Calculated properties

Crystal	System	Theory	Remark	Result
the reaction Rh(cyclo[CH2CH2CHCHCH2CHCHCH])* → Rh* + cyclo[CH2CH2CHCHCH2CHCHCH]* on Rh(100)	-	r2SCAN+rVV10//rev-vdW-DF2	the same calculation in rev-vdW-DF2 missed its lab check; DFT didn't follow the whole path	reaction barrier measured from the adsorbed reactant 0.98 eV
reaction Mo((CH3)3CN)2(N(CH3)2)2* → Mo(CH3C(CH2)(CH3)N)((CH3)3CN)(N(CH3)2)2* + H* on Mo(321) precovered with 1.8 (CH3)3CN per nm²	periodic surface cell of 1.67 square nanometres	optB88-vdW//rev-vdW-DF2	the same calculation in rev-vdW-DF2 missed its lab check on clean surfaces' barriers; it may split as it lands	reaction barrier measured from the adsorbed reactant 0.74 eV
reaction Ru(CH3)Cp(CO)2* → Ru(CH3)Cp(CO)* + CO* on Ru(0001) precovered with 7.5 CO per nm²	periodic surface cell of 1.59 square nanometres	RPBE//rev-vdW-DF2	the reactant is unbound in this method, so this means little	reaction barrier measured from the adsorbed reactant 0.27 eV
the reaction PF3* → PF2* + F* on Al-terminated NiAl(100)	-	r2SCAN+rVV10//rev-vdW-DF2	the same calculation in rev-vdW-DF2 missed its lab check; further bonds break past the saddle	reaction barrier measured from the adsorbed reactant 0.10 eV; transition-state energy relative to the gas-phase reactant -2.46 eV
decomposition of surface-bound CH3CH2CH2CH2 to surface-bound CH3CH2CH2CH and hydrogen adatom on Ir(100)	-	r2SCAN+rVV10//rev-vdW-DF2	the same calculation in rev-vdW-DF2 missed its lab check	reaction barrier measured from the adsorbed reactant 0.14 eV